NbNi2 in Fd-3m, No. 227 by TM => mean density of states in a window of roughly ±0.4 eV centred on EF 1.419 states/eV per atom
BaAg2ZnGe in Imm2, No. 44 by M11-L => mean density of states in a window of roughly ±0.4 eV centred on EF 0.372 states/eV per atom
AuCu3 in I4/mmm by r2SCAN => mean density of states in a window of roughly ±0.4 eV centred on EF 0.275 states/eV per atom
ordered AlAs0.5P0.5 in P-6m2, No. 187, m/n superlattice, m = 3, n = 3 by r2SCAN => mean density of states in a window of roughly ±0.4 eV centred on EF 0.157 states/eV per atom, arithmetic mean of the Voigt and Reuss shear moduli 44.29 GPa, E_VRH 116.2 GPa, VRH Poisson's ratio 0.311, longitudinal acoustic velocity (polycrystalline average) 6.436 km s⁻¹, transverse wave speed cT in a polycrystalline solid 3.369 km s⁻¹
Sr2AgHgBi2 in P3m1, No. 156, m/n superlattice, m = 1, n = 1 by PBEsol => mean density of states in a window of roughly ±0.4 eV centred on EF 0.407 states/eV per atom, ω_max(Γ) of the simulation cell 126.1 cm⁻¹
Ca4AgAuO6 in C2/m, No. 12, m/n superlattice, m = 1, n = 1 by HSE06 => mean density of states in a window of roughly ±0.4 eV centred on EF 0.077 states/eV per atom
SrNiS3 in P6_3/mmc, No. 194 by v2-sregTM (remark: doubtful: the average over energy may be far from the value at the Fermi level itself, and can even change the other way) => mean density of states in a window of roughly ±0.4 eV centred on EF 0.441 states/eV per atom
B2 NdCd by HSE06 (remark: doubtful: the run may have ended in a false, metastable or unconverged electronic or spin state) => mean density of states in a window of roughly ±0.4 eV centred on EF 2.273 states/eV per atom, spin polarization P close to the Fermi level 72.60 %, largest local spin magnetic moment μ_spin 3.819 Bohr magnetons